We ran the study of adsorption in BEEF-vdW (on RPBE's structures) on the (001) surface of CoNb11As4Te12 [Pm] (slab: large) and found that its spread of the adsorption energy of N over BEEF-vdW's ensemble is 0.19 eV. When YTc<sub>4</sub>Ge<sub>2</sub>(110) surface [P4<sub>2</sub>/mnm] is calculated with the study of adsorption in BEEF-vdW (on RPBE's structures), the spread of the adsorption energy of N over BEEF-vdW's ensemble is 0.25 eV. We ran the study of adsorption in BEEF-vdW (on RPBE's structures) on Ba<sub>32</sub>Ga<sub>12</sub>O(001) surface [P1] and found that its spread of the adsorption energy of N over BEEF-vdW's ensemble is 0.60 eV.